Calculated properties

Q: What does DFT (r2SCAN) give for TiMoCo₆ (#187) (biaxially strained by -3% in the (0001) plane, cell otherwise fixed)?
A: The N(E) within ~0.2 eV of E_F is 0.728 states/eV per atom, the strain energy per atom is 44.71 meV per atom and the mean in-plane stress σ_∥ (positive = tensile) is -22.69 GPa.

Task: estimate the hybrid DFT (HSE06) result for Nb3MoAs6 (Cm) (at 6 GPa).
Answer: N(E) within ~0.2 eV of E_F 0.258 states/eV per atom

Q: What does HSE12s give for TiVCSi (P-3m1) (-2.4% uniaxial strain along [0001], other dimensions held)?
A: The N(E) within ~0.2 eV of E_F is 0.314 states/eV per atom, the strain energy per atom is 8.883 meV per atom and the tension-positive uniaxial stress is -10.25 GPa.

Task: estimate the HISS+SOC result for La3In2Ga (P-3m1) (+1.6% biaxial strain in the (11-20) plane, other dimensions held).
Answer: N(E) within ~0.2 eV of E_F 0.348 states/eV per atom

Q: What does HSE03 give for Ni3Pt4Cu (P4/mmm)?
A: The N(E) within ~0.2 eV of E_F is 0.373 states/eV per atom, the spin polarization ratio near the Fermi energy is -32.86 % and the largest local magnetic moment (spin contribution) is 1.318 μB.

Q: What does WC give for TiCoNi₂ (#123)?
A: The N(E) within ~0.2 eV of E_F is 0.754 states/eV per atom, the mean Fermi velocity ⟨v_F⟩ is 2.100 10⁵ m/s, the spin polarization ratio near the Fermi energy is -58.90 % and the largest local magnetic moment (spin contribution) is 0.573 μB.

Task: estimate the DFT-LDA result for a sheet of WTiSeS3.
Answer: N(E) within ~0.2 eV of E_F 0.572 states/eV per atom

Task: estimate the DFT (r2SCAN) result for PtCo3 (Pm-3m).
Answer: N(E) within ~0.2 eV of E_F 0.693 states/eV per atom, mean Fermi velocity ⟨v_F⟩ 4.107 10⁵ m/s, spin polarization ratio near the Fermi energy -73.74 % and largest local magnetic moment (spin contribution) 2.065 μB

Q: What does MS-B86bl give for GeBi2Se2Te2 (R-3m) (at 6 GPa) (remark: doubtful)?
A: The N(E) within ~0.2 eV of E_F is 0.380 states/eV per atom.

Task: estimate the r²SCAN+rVV10 result for PSb₂Te₄ (#166).
Answer: N(E) within ~0.2 eV of E_F 0.526 states/eV per atom, elastic stiffness constant C11 40.17 GPa, elastic stiffness constant C12 62.63 GPa, elastic stiffness constant C13 23.90 GPa, elastic stiffness constant C33 36.81 GPa and elastic stiffness constant C44 -1.26 GPa

Task: estimate the TASK result for In₂GaP₂As (#71) (external pressure of 20 GPa).
Answer: N(E) within ~0.2 eV of E_F 0.372 states/eV per atom

Q: What does DFT (PBEsol) give for Ni₃AlZn₂Ga (#12)?
A: The N(E) within ~0.2 eV of E_F is 0.515 states/eV per atom.

Q: What does DFT (PBEsol) give for Mg2NiCu3 (R-3m)?
A: The N(E) within ~0.2 eV of E_F is 0.354 states/eV per atom.

Task: estimate the rev-vdW-DF2 result for TiNb3Ga4 (Pmm2) (+3% biaxial strain in the (001) plane).
Answer: N(E) within ~0.2 eV of E_F 0.475 states/eV per atom

Q: What does HSE06+D3(BJ) give for 6R-TaSe2 (R3m) (+1% biaxial strain in the (0001) plane)?
A: The N(E) within ~0.2 eV of E_F is 0.493 states/eV per atom.

Q: What does AM05+SOC give for rock-salt YSb (Fm-3m) (on the lattice of USb)?
A: The N(E) within ~0.2 eV of E_F is 0.155 states/eV per atom.